DFT results

Task: estimate the hybrid DFT (HSE06) result for a Mg2B24C(100) slab in P-4n2, No. 118 (outermost layer Mg2C, subsurface 2 B, from the bulk band edges).
Answer: VBM depth below vacuum 4.9 eV

Q: What does r²SCAN+U give for a NiCrO4(011) slab in Cmcm, No. 63 (outermost layer 4 O, subsurface Cr, from the bulk band edges)?
A: The CBM depth below vacuum is 5.9 eV.

Task: estimate the hybrid DFT (HSE06) result for Ba at the K position (Ba_{K}) in KBi2CuS4 in Cmc2_1, No. 36.
Answer: (+1/0) level relative to the valence band maximum 1.50 eV and donor ionization energy (+1/0) 0.00 eV

Q: What does PBE0 give for interstitial H in cubic Y2O3 in Ia-3?
A: The (+1/-1) level relative to the valence band maximum is 3.87 eV.

Task: estimate the DFT (r2SCAN) result for a dilute Cu impurity in B2 CoGa in Pm-3m, No. 221 (remark: it replaces Co).
Answer: solution energy at the solubility limit 0.39 eV and ΔV on adding the solute 4.1 Å³ per solute atom

Task: estimate the r²SCAN+rVV10 with HSE06 band edges result for a Dy monovacancy (V_{Dy}) in Cs3Tb2DyS6 in C2/m, No. 12 (remark: further charges may be stable; 4f levels left out).
Answer: (+3/+1) level relative to the valence band maximum 0.48 eV, (+3/+1) level's depth below the conduction band minimum 2.51 eV, (+1/-2) level relative to the valence band maximum 1.20 eV, (+1/-2) level's depth below the conduction band minimum 1.79 eV, (-2/-3) level relative to the valence band maximum 1.51 eV and (-2/-3) level's depth below the conduction band minimum 1.48 eV

Q: What does r²SCAN+rVV10 give for TaSeS in P3m1, No. 156?
A: The relaxation strain of the exfoliated layer is 0.0 %, the interlayer d-spacing of the bulk is 6.13 Å and the closest atomic contact between neighboring layers is 3.57 Å.

Task: estimate the DFT (r2SCAN) result for a neutral Ag monovacancy (V_{Ag}) in Ba2YAg5S6 in C2/m, No. 12 (site 2a at 0 0 0, Ag-rich).
Answer: unrelaxed defect formation energy 1.10 eV